Simulation summary

| compound | symmetry | method | result |
|---|---|---|---|
| Sr5Pa5O18 | P-1, triclinic | r2SCAN meta-GGA | resistivity times mean free path along worst axis 437 ×10⁻¹⁶ Ω m²; spin polarisation of current -88 % |
| LaY6Ni3 | Cmc21 | r2SCAN meta-GGA | resistivity times mean free path along worst axis 65.3 ×10⁻¹⁶ Ω m²; spin polarisation of current 3 % |
| YNi4CuSn2 | R-3m | r2SCAN meta-GGA | resistivity times mean free path along worst axis 23.1 ×10⁻¹⁶ Ω m² |
| CaY2Au3 | P4/mmm, tetragonal | r2SCAN meta-GGA | resistivity times mean free path along worst axis 16.3 ×10⁻¹⁶ Ω m² |